Task: estimate the HISS result for an O vacancy with added NH near the interface of HfO2/SiO2 on Si(001) (interface 1 (upper Si(001) against SiO₂) + 0.1 Å into a-SiO₂) (remark: one site in one model; not checked against measurements).
Answer: passivation reaction energy (negative if exothermic) exchanging atoms with N2 molecules and H2 molecules (Fermi level at mid-gap of Si) -2.06 eV and passivation reaction energy (negative if exothermic) from NH3, releasing H2 (Fermi level at mid-gap of Si) -0.83 eV

Task: estimate the HISS result for an O vacancy with added NH near the interface of amorphous SiO2 on amorphous InGaZnO4 (3.3 Å into the amorphous InGaZnO4 from interface 1) (remark: one site in one model; includes a wider rearrangement of the stack; a lower structure may be missing; the passivant doesn't stay bonded at the defect; an unsure charge correction; its depth differs with its charge; not checked against measurements).
Answer: passivation reaction energy (negative if exothermic) exchanging atoms with N2 molecules and H2 molecules (Fermi level at mid-gap of amorphous InGaZnO4) 0.82 eV and passivation reaction energy (negative if exothermic) from NH3, releasing H2 (Fermi level at mid-gap of amorphous InGaZnO4) 2.05 eV

Q: What does r2SCAN give for a Si dangling bond (backed by two Si and one O) with added NH2 near the interface of Al2O3 on Si(001) (0.6 Å into the Si from interface 2, the lower (001) face of Si against Al2O3) (remark: one site in one model; the site was built around H, so may be tight; a lower structure may be missing; the passivant also bonds to other atoms; not checked against measurements)?
A: The passivation reaction energy (negative if exothermic) exchanging atoms with N2 molecules and H2 molecules (Fermi level at mid-gap of Si) is -2.81 eV and the passivation reaction energy (negative if exothermic) from NH3, releasing 1/2 H2 (Fermi level at mid-gap of Si) is -1.82 eV.

Q: What does HSE06 give for a Si dangling bond (backed by two O and one Si) with added NH2 near the interface of SiO2 on Si0.75Ge0.25(110) strained to Si (distance from interface 1 into the amorphous SiO₂: 1.4 Å) (remark: one site in one model; the site was built around H, so may be tight; a lower structure may be missing; not checked against measurements)?
A: The passivation reaction energy (negative if exothermic) exchanging atoms with N2 molecules and H2 molecules (Fermi level at mid-gap of Si0.75Ge0.25) is -2.84 eV and the passivation reaction energy (negative if exothermic) from NH3, releasing 1/2 H2 (Fermi level at mid-gap of Si0.75Ge0.25) is -1.73 eV.

Task: estimate the r2SCAN result for an As dangling bond (backed by one Al, one Ga and one In) with added NH2 near the interface of Al2O3 on As-terminated In0.5Ga0.5As(001) (distance from interface 1 1.1 Å, within In₀.₅Ga₀.₅As, upper (001) face ending in As and adjoining Al₂O₃) (remark: one site in one model; the site was built around H, so may be tight; a lower structure may be missing; the passivant also bonds to other atoms; not checked against measurements).
Answer: passivation reaction energy (negative if exothermic) exchanging atoms with N2 molecules and H2 molecules (Fermi level at mid-gap of In0.5Ga0.5As) -1.22 eV and passivation reaction energy (negative if exothermic) from NH3, releasing 1/2 H2 (Fermi level at mid-gap of In0.5Ga0.5As) -0.23 eV